First-principles data

With PBEsol ΔSCF on r²SCAN+rVV10 geometries, we obtain for a surface Zn atom (bonded to 3 O, and to N of the adsorbate; 1.7 Å below the adsorbate-free surface's top heavy atom) beside intact adsorbed N2O on pristine surface of amorphous InGaZnO4 (adsorbate coverage of 0.86 per nm²) (remark: its lab check passed, but had no case like this; one small patch, and a learned potential made the glass; its calibration, in a metal, may not carry over) a core-level Zn 2p3/2 binding energy (from the vacuum level of the adsorbate-free surface, calibrated to one measured line) of 1027.69 eV.
Calculations on a surface Zn atom (bonded to 3 O, and to O of the adsorbate; 1.3 Å below the adsorbate-free surface's top heavy atom) beside intact adsorbed EtOH on hydroxylated (0001) slab of wurtzite ZnO (bridging OH: 5.6 nm⁻²) (adsorbate coverage of 0.92 per nm²) with PBEsol ΔSCF on r²SCAN+rVV10 geometries (remark: the slab has an unscreened polarization field; the slab's own field lowers the top's lines by roughly 0.2 eV against the substrate's; its calibration, in a metal, may not carry over; at best metastable, as a reacted form is lower; a bond of the surface opens) yield a core-level Zn 2p3/2 binding energy (from the vacuum level of the adsorbate-free surface, calibrated to one measured line) of 1024.48 eV.